r²SCAN+rVV10 gives Bi1 Se1 Te1(20-1) surface (space group No. 12) a surface formation energy of 0.21 J/m².

r2SCAN predicts that Hf2 S4 Tl1(001) surface (space group No. 11) has a surface formation energy of 0.13 J/m².

r2SCAN gives Hf3 Mg3 N5 O3 Sc2(001) surface (space group No. 123) a surface formation energy of 1.24 J/m².

r²SCAN+rVV10 predicts that Al2 As4 Sn1 Zn1(103) surface (space group No. 121) has a surface formation energy of 0.96 J/m².

r2SCAN predicts that the (12-32) surface of BaMo6O12 (space group R-3) (remark: may be polar) has a surface formation energy of 1.16 J/m².

r2SCAN gives wurtzite-derived cadmium germanium nitride(100) surface a surface formation energy of 1.48 J/m².

r2SCAN predicts that the (001) surface of MnGaO3 (space group P-1) has a surface formation energy of 0.82 J/m².

r2SCAN predicts that Mo6 Nb11 O48 Re1(010) surface (space group No. 1) has a surface formation energy of 0.56 J/m².

r2SCAN predicts that Co1 Fe1 Si2(101) surface (space group No. 4) has a surface formation energy of 2.23 J/m².

r²SCAN+rVV10 gives Ag1 As1 In2 Se2(001) surface (space group No. 119) a surface formation energy of 0.32 J/m².

r2SCAN gives Ge3 O16 Ti3 Zn4(010) surface (space group No. 2) (remark: perhaps lowered by a distortion) a surface formation energy of 1.20 J/m².

r2SCAN predicts that N1 Nb1 O1 Sr1(21-30) surface (space group No. 186) has a surface formation energy of 1.10 J/m².

r2SCAN predicts that Ru2 Si1(001) surface (space group No. 62) has a surface formation energy of 2.47 J/m².

r2SCAN gives As4 Cd1 Mg1(010) surface (space group No. 22) a surface formation energy of 0.59 J/m².

PBEsol gives the (0001) surface of Rh4Pd3 (space group R-3m) a surface formation energy of 1.59 J/m².

r2SCAN gives Ag1 In1 S3 Se1 Sn1(010) surface (space group No. 46) a surface formation energy of 0.42 J/m².

r²SCAN+rVV10 gives As1 Be4 Gd1 Hg15 Se19(10-1) surface (space group No. 1) (remark: perhaps lowered by a distortion) a surface formation energy of 0.39 J/m².

r2SCAN gives Ir2 Zn1 Zr1(110) surface (space group No. 225) a surface formation energy of 2.14 J/m².

r²SCAN+rVV10 gives the (30-2) surface of As2P2S7 (space group P21/c) a surface formation energy of 0.20 J/m².

r²SCAN+rVV10 gives Ac2 Hf1 Mg1 Se6(010) surface (space group No. 14) a surface formation energy of 0.75 J/m².

r²SCAN+rVV10 predicts that Cl1 La1 Li1 O5 Ti1 Y1(001) surface (space group No. 129) has a surface formation energy of 0.25 J/m².

r2SCAN gives the (211) surface of Zr3Ni6Si2 (space group Im-3m) a surface formation energy of 2.41 J/m².

r²SCAN+rVV10 predicts that Ba3 In2 Te4(01-12) surface (space group No. 164) has a surface formation energy of 0.37 J/m².

r2SCAN predicts that As3 In2 S6 Zr6(0001) surface (space group No. 176) has a surface formation energy of 0.07 J/m².